Calculated properties

compound	symmetry	case	functional	remark	result
α-Pt₂Si	-	-	HISS	-	DOS within ~0.4 eV of E_F 0.211 states/eV per atom
ThSe	No. 221	-	TASK	-	DOS within ~0.2 eV of E_F 0.376 states/eV per atom; Fermi-surface average of v_F 7.520 10⁵ m/s
ordered Cd₀.₁₂₅Hg₀.₁₂₅Zn₀.₇₅Te	No. 8	neutral native Cd interstitial, pure-element reservoirs, 32-atom supercell	r2SCAN+D3(BJ)-ATM	-	defect formation enthalpy ΔH_f 0.8 eV
ScZrGa4	Imm2	(010) surface, 9.8 Å film	HSE12	-	DOS within ~0.2 eV of E_F 0.270 states/eV per atom
MgPbSn2Te4	P2/m	-	r2SCAN+rVV10	-	theoretical energy gap between occupied and unoccupied states 0.124 eV
orthorhombic SiS₂	-	Rh substitutional on Si, 25% Rh substitution	PBEsol+SOC	-	net spin magnetisation per cell 0.983 μ_B; largest atomic spin magnetic moment 0.384 μ_B; maximum absolute local orbital moment 0.002 μ_B
Mg₂Y₂Cu	No. 72	-	GGA-PBEsol	-	DOS within ~0.2 eV of E_F 0.798 states/eV per atom
ordered CuIn₀.₅Ga₀.₅SeTe	No. 5	(100) facet, 8.8 Å slab	PBEsol+D3	-	theoretical E_gap 0.9 eV
Zr₂TaSi₂	No. 127	(100) facet, 17.1 Å slab	HSE	-	theoretical E_gap 0.0 eV
SnSi₂	No. 10	neutral missing Si atom (site 1 of 4), 24-atom simulation cell, Sn-rich chemical potentials	HSE	doubtful: it includes the strain energy of another functional's geometry	defect formation enthalpy ΔH_f 2.1 eV
BaAg₂BiAs	No. 129	-	r²SCAN	-	incompressibility 56 GPa
SnGeSi6	Pmm2	neutral Ge vacancy, 32-atom cell	MGGAC	-	theoretical energy gap between occupied and unoccupied states 0.000 eV